Computed values

PtPd$_{2}$Y$_{3}$Li$_{3}$Si$_{3}$ (Imm2) was studied in GAM (remark: doubtful: the gap is so narrow that the bands may be inverted), where its mean electron effective mass equals 0.62 electron masses.
the vanadium molybdenum platinum selenide VMo$_{2}$PtSe$_{8}$ (P2/m) was studied in BEEF-vdW, where its net magnetic moment equals 0.10 μB per atom.
AuOF (C2/m) was studied in HSE06 (remark: doubtful: it includes the strain energy of another functional's geometry), where its formation energy equals 0.00 eV per atom.
Within HISS, intermetallic TiCu$_{2}$Al (P4/mmm) (remark: without LO-TO splitting) is found to have a highest zone-center phonon frequency of 282 cm⁻¹.
Within LDA, U2BiN2 (I4/mmm) (+2.4% biaxial strain in the (001) plane) is found to have a net magnetic moment of 0.60 μB per atom.
Within PET-OMat-S (machine-learned potential), intermetallic Pt$_{2}$CuAl$_{4}$ (C2/m) is found to have a formation energy of -0.63 eV per atom.
Ti2BiSb3 (Fmm2) was studied in MS1 (remark: doubtful: it includes the strain energy of another functional's geometry), where its formation energy equals -0.38 eV per atom.
Within PBEsol, intermetallic MoCo$_{3}$ (P$\bar{6}$m2) is found to have a density of states within about 0.2 eV of the Fermi level of 1.111 states/eV per atom, a mean Fermi velocity of 2.934 10⁵ m/s, a spin polarisation near the Fermi level of -23.76 % and a largest spin moment on one atom of 1.649 μB.
intermetallic Au$_{2}$NiSn (P4/mmm) was studied in PBEsol, where its lowest optical phonon at the zone centre (negative if imaginary) equals 51.36 cm⁻¹.
Within HISS, intermetallic CrFeIr$_{2}$ (Pmmm) (+2% biaxial strain in the (001) plane) is found to have a density of states within about 0.2 eV of the Fermi level of 0.466 states/eV per atom and a spin polarisation near the Fermi level of -5.60 %.
cassiterite (SnO$_{2}$) (+0.8% uniaxial strain along [110]) was studied in HSE06, where its lattice constant a equals 4.777 Å, its lattice constant c equals 3.179 Å, its density equals 6.901 g/cm³, its mean distance to the nearest neighbour equals 2.059 Å, its shortest distance from O to its first shell of neighbours equals 2.056 Å and its longest distance from O to its first shell of neighbours equals 2.075 Å. In the lab, unstrained SnO2 (cassiterite, P42/mnm) shows a density of 7.02 g/cm³. In the lab, unstrained SnO2 (tetragonal, P42/mnm) shows a = 4.747, c = 3.191 Å.
FePtNi4 (C2/m) (+1.8% shear strain between [001] and [010]) was studied in BEEF-vdW, where its net magnetic moment equals 0.94 μB per atom.
Within LDA, the lanthanum iron telluride La$_{2}$FeTe (R$\bar{3}$m) is found to have a net magnetic moment of 0.33 μB per atom.
Within r²SCAN, CdYPd5AsP (P4mm) is found to have a density of 9.268 g/cm³, a mean distance to the nearest neighbour of 2.567 Å, a lattice constant a of 4.177 Å, a lattice constant c of 8.619 Å and a mean distance from the Cd site to its 12 nearest neighbours of 2.892 Å.
intermetallic Ir$_{5}$Co$_{7}$ (P3m1) was studied in AM05 (remark: not the ground state), where its density of states within about 0.4 eV of the Fermi level equals 1.226 states/eV per atom, its spin polarisation near the Fermi level equals -5.13 % and its largest spin moment on one atom equals 1.672 μB.
Within WC, alpha-GaAgO$_{2}$ (-0.8% uniaxial strain along [0001]) is found to have a calculated band gap of 0.64 eV. Experimentally, unstrained GaAgO2 (α, delafossite, R-3m) has a band gap of 2.38 eV.
Within PET-OMat-S (machine-learned potential), the indium gallium scandium nitride In$_{2}$GaScN$_{4}$ (Amm2) is found to have a volume of 14.6 Å³ per atom.
Within HSE06, ordered Rb0.5Na0.5Cu2Cl2I (Pm) is found to have a mean distance from the Na site to its 6 nearest neighbours of 3.127 Å.
Within PBEsol+DMFT, intermetallic Hf$_{4}$TiAl$_{3}$ (Fmmm) is found to have a largest lasting moment of a d shell in the paramagnet of 0.473 μB, a largest instantaneous moment of a d shell of 1.670 μB and a mass enhancement of the quasiparticles of 1.159.
intermetallic NiFe$_{8}$Pt$_{3}$ (P2/m) was studied in PET-OMat-S (machine-learned potential) (remark: without LO-TO splitting), where its highest zone-center phonon frequency equals 262 cm⁻¹.
the calcium iridium oxide Ca$_{3}$IrO$_{6}$ (Fm$\bar{3}$m) was studied in HSE06 (remark: doubtful), where its calculated band gap equals 1.30 eV.
Ti3InN (Pm-3m) (-1% biaxial strain in the (001) plane) was studied in SOGGA, where its energy relative to the unstrained cell equals 0.307 meV/atom and its mean in-plane stress, positive in tension equals -1.125 GPa.
Au$_{2}$Ba$_{4}$SbP (P2/m) (on the lattice of Ba4Au2AsP) was studied in r²SCAN, where its shear modulus (Hill average) equals 14.51 GPa, its Young's modulus (Hill average) equals 37.72 GPa, its Poisson's ratio (Hill average) equals 0.300, its longitudinal speed of sound in a polycrystal equals 2.886 km/s and its transverse speed of sound in a polycrystal equals 1.543 km/s.
Within HSE06, GeSb$_{3}$ (R$\bar{3}$m) is found to have a density of states within about 0.2 eV of the Fermi level of 0.265 states/eV per atom.